NiFe₇ (space group P4/mmm, No. 123), copper dopant on a nickel site, 1 in 4
functional: r2SCAN
remark: doubtful: it includes the strain energy of another functional's geometry
substitutional energy: 0.11 eV

Bi₂ZnBa₂ (space group C2/c, No. 15), indium dopant on a zinc site, 1 in 6
functional: r2SCAN+D3(BJ)
substitutional energy: 0.44 eV

Al₄P₂AsSb (space group Amm2, No. 38), tellurium dopant on an arsenic site, 1 in 6
functional: optB88-vdW
remark: doubtful: it includes the strain energy of another functional's geometry
substitutional energy: 1.00 eV

Hf₃Sr₂S₈ (space group C2/m, No. 12), selenium dopant on a sulfur site (site 2 of 3), 1 in 16
functional: rev-vdW-DF2
remark: doubtful: it includes the strain energy of another functional's geometry
substitutional energy: 0.59 eV

CoPdP (space group P4/nmm), Mn substituting for Co, 1 in 8
functional: MACE-MPA-0 (machine-learned potential)
substitutional energy: 0.21 eV

NaCl-type BaPo, cesium dopant on a barium site, 1 in 16
functional: PET-MAD-S 1.6 (machine-learned potential)
substitutional energy: 2.19 eV

monoclinic MoZnO₄, iridium dopant on a zinc site, 1 in 4
functional: HSE06
remark: doubtful: it includes the strain energy of another functional's geometry
substitutional energy: 3.47 eV

Zn₆Co₆Mg (space group C2/m, No. 12), gold dopant on a cobalt site (site 1 of 2), 1 in 12
functional: HSE06
remark: doubtful: it includes the strain energy of another functional's geometry
substitutional energy: -0.08 eV